crystal & space group & system & method & remark & a_iso(¹⁷O) [MHz] & ¹⁷O anisotropic HFCC A_aniso (A∥ = A_iso + 2A_aniso) [MHz] & ¹⁷O quadrupolar coupling constant C_Q [MHz] & η & net spin within the atom's Voronoi cell [electrons] & N_s↑ − N_s↓ in the atom's PAW sphere [electrons] \\
\hline
monoclinic ZrO2 & P21/c & Ge on Zr's site next to Si on Zr's site, charge -1, spin 1/2, about C1 symmetry, nucleus: O with 3 Zr at 2.15 to 2.29 Å and 1 Ge at 2.36 Å, 2.36 Å from the atom with the most spin & HSE06 & this charge is never the stable one & -57.1 & -14.2 & 1.03 & 0.71 & 0.098 & 0.007 \\